DFT results

With RPBE//r2SCAN+rVV10, we obtain for the reaction O(surface) + 2 HCl(g) → 2 Cl(surface) + H2O(g) on initially bare (110)-oriented rutile GeO2 after replacement of 5.6 × 10¹⁴ O atoms/cm² with 2 Cl per atom removed (1.07 nm² surface cell) (remark: not checked against measurements; a rebuilt layer, which a real surface needn't reach; sensitive to the slab's thickness) a mean reaction energy (from zero up to this coverage) of -0.97 eV and a mean reaction energy (from 3.7 per nm² up to this coverage) of -3.16 eV.
Calculations on the reaction O(surface) + 2 HF(g) → 2 F(surface) + H2O(g) on rearranged form of fluorinated α-Al2O3(1-102), with terminal F and bridging F, after replacing 3.3 O per nm² by 2 F each (1.22 nm² surface cell) with (RPA+rSE)@PBEsol//r2SCAN+rVV10 (remark: not checked against measurements; a rebuilt layer, which a real surface needn't reach) yield a mean reaction energy (from zero up to this coverage) of -1.76 eV.